Simulation summary

Within DFT (PBEsol), a cadmium-for-copper substitution in CuF6Pd [R-3, no. 148] (1 in every 4 substituted) is found to have a density of states within about 0.4 eV of the Fermi level of 0.289 states/eV per atom, a spin polarisation near the Fermi level of -79.08 %, a net spin moment of the cell of 3 μB and a largest spin moment on one atom of 0.718 μB.
Within r²SCAN+SOC, Y3NiCu2Al3 [P31m] is found to have a density of states within about 0.4 eV of the Fermi level of 0.684 states/eV per atom.
Within DFT (PBEsol), the (001) surface of B19′ NiTi (9.3 Å thick film) is found to have a density of states within about 0.2 eV of the Fermi level of 0.800 states/eV per atom.
Ir5Sc6 [Immm, no. 71] was studied in MACE-MPA-0 (machine-learned potential), where its volume equals 18.1 Å³ per atom.
Within DFT (r2SCAN), padmaite (BiPdSe) is found to have a density of states within about 0.4 eV of the Fermi level of 0.395 states/eV per atom.
The (100) surface of Cu2Sc2Sn [P4/mbm, no. 127] (7.1 Å thick film) was studied in PET-MAD-S 1.6 (machine-learned potential), where its surface energy equals 1.55 J/m².
The (110) surface of AlFe3Si2 [P4/mmm, no. 123] (7.8 Å thick film) was studied in DFT (r2SCAN), where its calculated band gap equals 0.00 eV.
A tin-for-tantalum substitution (6-fold site) in C3Ta4Zr [P63/mmc, no. 194] (12.5% Sn substitution) was studied in rMS-RPBEl, where its density of states within about 0.4 eV of the Fermi level equals 0.518 states/eV per atom.